DFT results

Within DFT-LDA, manganese(II) oxide in P63mc, #186 (keeping the CdO lattice) is found to have a net spin moment of 2.5 Bohr magnetons per atom.

Cd1 Pb3 Se8 Zn4 in P3m1, #156 was studied in GGA-PBEsol (remark: without LO-TO splitting), where its maximum zone-center phonon frequency (no LO-TO splitting) equals 214 cm-1.

TiO2 in P63/mmc (at 6 GPa) was studied in LAK, where its calculated bandgap equals 4.2 eV. In experiments on TiO2 (phase not stated) at ambient pressure, the band gap is 3.0 eV (bulk).

Cs2AlGaS4 in C2 was studied in GGA-PBEsol, where its bulk elastic modulus equals 14 GPa.

Within EAM (force field), Co3 Cu6 Ti1 Zr2 in Cmcm, #63 (remark: doubtful: it relaxed to a cell whose proportions differ from the given one's by over 8%) is found to have a speed of sound (shear waves, polycrystal) of 1.737 km s⁻¹ and an elastic-constant Debye temperature T_D of 247.3 K.

N2 Sc3 Sn2 Ti1 in P3m1, #156 was studied in mBEEF, where its electronic DOS in a window of about ±0.2 eV centered on the Fermi energy equals 0.386 states/eV per atom.

Within sX-LDA, S1 Se5 Ti2 V1 in P3m1, #156 (keeping the Hf2VSSe5 lattice) is found to have a calculated bandgap of 0.0 eV.

Within MACE-MPA-0 (machine-learned potential), Ag1 Pd2 Sn1 in P4/mmm, #123 is found to have a cell volume per atom of 17 A^3/atom.